Calculations on aluminum tantalate (P2/c) with LAK (remark: doubtful: it includes the strain energy of another functional's geometry) yield a formation energy from the elements of -3.29 eV/atom.
Calculations on TaNb4C5 (P-6m2) with r2SCAN meta-GGA yield a formation energy from the elements of -0.27 eV/atom.
With r2SCAN meta-GGA, we obtain for Ge2Sc2Te5 (P-3m1) (remark: doubtful: it includes the strain energy of another functional's geometry) a formation energy from the elements of -0.76 eV/atom.
Calculations on Y2Mn2S7 (Fd-3m) with DFT (PBEsol) yield a formation energy from the elements of -1.20 eV/atom.
With r2SCAN meta-GGA, we obtain for RuV3O8 (Pmmm) (remark: doubtful: it includes the strain energy of another functional's geometry) a formation energy from the elements of -2.25 eV/atom.
With PET-MAD-S 1.6 (machine-learned potential), we obtain for As3Ga4P (Amm2) a formation energy from the elements of -0.46 eV/atom.
Calculations on AlGa3N2Sb2 (Cm) with rev-vdW-DF2 yield a formation energy from the elements of -0.09 eV/atom.
With SCAN, we obtain for Ge4NiPt3Zr4 (R3m) a formation energy from the elements of -1.21 eV/atom.